[HSE12s] CrZn4 (I4/m), (110) surface, 8.4 Å film: WF = 3.97 eV
[r²SCAN+SOC] L21 TiPd₂Al, (110) surface plane, 6.6 Å slab: WF = 4.21 eV
[HSE06] Sc4GeS3 (I4/mmm), (100) surface, 5.2 Å film (remark: doubtful): WF = 3.26 eV
[LDA] L12 PtNi₃, (111) surface plane, 4.2 Å slab: WF = 5.60 eV
[LDA] Pd1 Sc1, film, in (110) orientation,, ~9 Å thick, outermost Sc replaced by Y: WF = 2.66 eV
[PBEsol] rhombohedral Ag1 Al4 Co2 Ir1 (R-3m), (11-20) surface plane, 10.4 Å slab: WF = 4.88 eV
[vdW-DF3-opt2] Al1 Au6 Pd2, film, in (100) orientation,, around 14 Å in thickness, indices relative to the ordered structure's axes, outermost Au exchanged for Ag: WF = 4.81 eV
[PBEsol] Y2Pd6B (R-3m), (0001) surface, 13.9 Å film: WF = 4.39 eV
[r²SCAN] SrRh2Zn2 (I4/mmm), (100) surface, 6.4 Å film: WF = 3.96 eV
[optB88-vdW] Al2 Mo2 Ti1, film, in (100) orientation,, around 10 Å in thickness, indices relative to the ordered structure's axes, outermost Al exchanged for Co: WF = 3.89 eV
[r²SCAN] orthorhombic Au8 Hf2 Zn1 (Immm), (001) surface plane, 6.3 Å slab: WF = 4.41 eV
[vdW-DF3-opt1] monoclinic Bi1 Ir1 P1 (P2₁/c), (010) surface plane, 9.4 Å slab: WF = 4.81 eV
[HSE06] tetragonal Nb8 Ni1 (I4/mmm), (110) surface plane, 13.5 Å slab: WF = 4.67 eV
[v2-sregTM] tetragonal Co2 Ge1 Zn1 (P4/mmm), (110) surface plane, 10.0 Å slab: WF = 4.89 eV
[r²SCAN+rVV10] monoclinic Ga1 Ni4 Ta1 (C2/m), (100) surface plane, 4.2 Å slab: WF = 4.73 eV
[HSE03] Mg5Pd6Sn (P2/m), (001) surface, 19.9 Å film: WF = 4.11 eV
[HSE06] BaMgAu2Al2 (P-3m1), (11-20) surface, 9.0 Å film: WF = 3.48 eV
[r²SCAN] rhombohedral Ag1 Au2 Sn4 (R-3m), (10-11) surface plane, 3.9 Å slab: WF = 4.44 eV
[r²SCAN] Au1 Ba2 Mg1, film, in (110) orientation,, around 8 Å in thickness, indices relative to the ordered structure's axes, outermost Au exchanged for Ni: WF = 2.31 eV
[HSE06] Ag2Al (C2/c), (100) surface, 10.6 Å film: WF = 4.11 eV
[HSE06] titanium digermanide, film, in (0001) orientation,, ~11 Å thick, outermost Ti replaced by Ta: WF = 4.24 eV
[PBEsol] beta-molybdenum monoboride (Cmcm), (100) surface plane, 9.4 Å slab: WF = 4.46 eV
[vdW-DF-C09] hexagonal Au3 Co2 Hf3 (P-62m), (10-10) surface plane, 18.0 Å slab: WF = 3.67 eV
[r²SCAN] Co5 Pt4, film, in (110) orientation,, ~11 Å slab cut parallel to {100} of the cubic parent structure, with Cu occupying the outermost Co sites: WF = 5.07 eV